Calculated properties

compound	space group	case	theory	average electron effective mass [m0]
BaCaZr2O6	P4/mmm	at the lattice parameters of BaSrZr2O6	PBE	0.52